First-principles data

the Pm-3m PaIr3(100)/Pm-3m BaZrO3(100) interface was studied in r²SCAN+rVV10, where its shortest nearest-neighbour distance across the interface equals 2.13 Å and its dipole potential step across the interface equals 1.73 eV. Within r²SCAN+rVV10, Pm-3m FeCo(110) on C2/c NdB3O6(10-1) is found to have a shortest nearest-neighbour distance across the interface of 2.05 Å and a dipole potential step across the interface of 1.21 eV. the Fm-3m Pt(100)/R-3m NaYS2(10-14) interface was studied in r²SCAN+rVV10, where its shortest nearest-neighbour distance across the interface equals 2.35 Å and its dipole potential step across the interface equals 1.92 eV. Within r²SCAN+rVV10, the I4/mmm TiH2(101)/Pna21 MgGeN2(100) interface is found to have a shortest nearest-neighbour distance across the interface of 1.98 Å and a dipole potential step across the interface of 0.418 eV.